First-principles data

We ran rev-vdW-DF2 on the reaction Ir(hfac)(CO)2* → Ir(CF3C(O)CC(CF3)O)(CO)2* + H* on Ir(100) (hfac: hexafluoroacetylacetonate) (remark: it probably has a faster way to split) and found that its d_TS(C-H), breaking bond is 1.50 Å, its absolute value of the transition-state imaginary frequency, frozen slab is 820 1/cm, its transition-state net Bader charge of the adsorbate is -0.70 e and its ZPE(TS) − ZPE(reactant state) is -0.15 eV.
When the reaction Rh(acac)(cod)* → Rh(cyclo[CCH2CH2CHCHCH2CH2CH])(acac)* + H* on Rh(211) precovered with 7.9 NH per nm² (1.78 nm² cell, acac: acetylacetonate, cod: 1,5-cyclooctadiene) is calculated with rev-vdW-DF2 (remark: the surface itself rearranges; the layer rearranges into a higher form than its reference, and a lower one may exist), the d_TS(C-H), breaking bond is 1.43 Å, the absolute value of the transition-state imaginary frequency, frozen slab is 539 1/cm, the transition-state net Bader charge of the adsorbate is -0.29 e and the ZPE(TS) − ZPE(reactant state) is -0.20 eV.
We ran rev-vdW-DF2 on the reaction Ru(EtCp)2* → Ru(cyclo[C(CHCH3)CHCHCHCH])(EtCp)* + H* on Ru(0001) precovered with 3.8 CO per nm² (1.59 nm² cell) and found that its d_TS(C-H), breaking bond is 1.46 Å, its absolute value of the transition-state imaginary frequency, frozen slab is 858 1/cm, its transition-state net Bader charge of the adsorbate is 0.10 e and its ZPE(TS) − ZPE(reactant state) is -0.16 eV.